Crystal & Symmetry & Theory & Calculated VBM–CBM gap [eV] \\
\hline
NaO4PdPt & No. 74 & DFT-HSE06 & 2.03 \\